Simulation summary

compound & symmetry & system & theory & mean oxygen-17 absolute shielding [ppm] & spread in oxygen-17 nuclear shielding constants among sites [ppm] \\
\hline
CaZrV$_2$O$_8$ & I$\bar{4}$m2 & element: O & r2SCAN-L & -350 & 2 \\